Computed values

crystal, system, functional, remark, activation barrier from the separately adsorbed reactants [eV]
reaction Ir(C2H4)2(Cp)* + O* → Ir(cyclo[CCHCHCHCH])(C2H4)2* + OH* on Ir(111) precovered with 5.0 O per nm², 1.61 nm² of surface per periodic cell, rev-vdW-DF2, "this method missed its lab check on clean surfaces' barriers; a lower path, on which other bonds change too, may exist", 0.59
the reaction Ru(CH2CHCHCH2)(PhEt)* + O* → Ru(PhEt)* + CH2CHCHCH2O* on Ru(0001) precovered with 7.5 O per nm², "1.59 nm² cell, PhEt: ethylbenzene", r2SCAN+rVV10//rev-vdW-DF2, "the same calculation in rev-vdW-DF2 missed its lab check on clean surfaces' barriers; an adsorbate's ring lies on the surface, and has nearly left its metal; an adsorbed state may be short-lived; the barrier may be far too high, as the path may not begin at the reactant's lowest pose; only an estimate, as no saddle converged", 2.00
elementary step CH3OH* + Cl* ⟶ CH3O* + HCl* on Cl-precovered Mo(110) at 5.3 Cl per nm², 1.12 nm² of surface per periodic cell, rev-vdW-DF2, "this method missed its lab check on clean surfaces' barriers; the layer rearranges into a higher form than its reference, and a lower one may exist", 0.92